| Crystal | Space group | Functional | Result |
|---|---|---|---|
| Sc(AsF6)F2 | P21/c | r²SCAN+rVV10 | volume per atom 15 Å^3/atom |
| SrLuAuTe3 | Cmcm | r²SCAN+rVV10 | E_form -1.3 eV/atom |
| YSiF7 | Pmmn | hybrid DFT (HSE06) | calculated minimum direct band gap 9.07 eV |
| NbAl2C3 | P21/c | r²SCAN+rVV10 | magnetization M 0.0 μB per atom |
| Li2CaB6Te2 | Cm | r²SCAN+rVV10 | E_form -0.5 eV/atom |
| ZrV2O5 | Cmcm | hybrid DFT (HSE06) | volume per atom 12 Å^3/atom |
| Ta2CoB2 | Immm | DFT (r2SCAN) | magnetization M 0.0 μB per atom |
| K2NiF4-type Sr2ZrO4 | - | DFT (r2SCAN) | magnetization M 0.0 μB per atom |